Formula & Symmetry & Case & Method & Remark & Result \\
\hline
Ag$_{5}$Sn & No. 155 & - & GGA-PBEsol & - & electronic DOS in a window of about ±0.2 eV centered on the Fermi energy 0.264 states/eV per atom; isotropic shear modulus μ (Hill approximation) 28.88 GPa; Young's modulus E in the Hill approximation 79.53 GPa; elastic modulus C$_{11}$ 146.9 GPa; elastic modulus C$_{12}$ 105.6 GPa; elastic modulus C$_{13}$ 74.31 GPa \\
Mo$_{3}$Ru & No. 123 & using the Ta$_{3}$Ru cell parameters & GGA-PBEsol & - & electronic DOS in a window of about ±0.2 eV centered on the Fermi energy 1.290 states/eV per atom; mean Fermi speed 3.090 10⁵ m/s; unscreened plasma energy averaged over polarisation directions 5.813 eV; ω$_{p}$ (basal plane) 6.046 eV; bare c-axis plasma frequency ω$_{p}$,c 5.316 eV; direction-averaged ρλ 5.922 10⁻¹⁶ Ω m² \\
GeSn$_{4}$C & No. 8 & under 4.5 GPa pressure & DFT-LDA & - & electronic DOS in a window of about ±0.2 eV centered on the Fermi energy 0.131 states/eV per atom \\
Y$_{2}$RhGe & No. 38 & using the Y$_{2}$AuGe cell parameters & r2SCAN+rVV10 & - & electronic DOS in a window of about ±0.2 eV centered on the Fermi energy 0.752 states/eV per atom; mean Fermi speed 3.081 10⁵ m/s \\
ZrScInAl & No. 139 & - & r2SCAN+SOC & - & electronic DOS in a window of about ±0.2 eV centered on the Fermi energy 0.759 states/eV per atom \\
RuRh$_{2}$In & No. 225 & - & r²SCAN & - & electronic DOS in a window of about ±0.2 eV centered on the Fermi energy 1.068 states/eV per atom; mean Fermi speed 2.511 10⁵ m/s; DOS spin polarization near E$_{F}$ -67.08 %; maximum atom-resolved spin moment 2.393 μB \\
WZrGe$_{2}$ & No. 187 & - & DFT-LDA & doubtful & electronic DOS in a window of about ±0.2 eV centered on the Fermi energy 0.529 states/eV per atom \\
TaRu$_{2}$Ti & No. 225 & - & GGA-PBEsol & - & electronic DOS in a window of about ±0.2 eV centered on the Fermi energy 0.942 states/eV per atom; mean Fermi speed 3.291 10⁵ m/s; unscreened plasma energy averaged over polarisation directions 5.068 eV; direction-averaged ρλ 9.395 10⁻¹⁶ Ω m² \\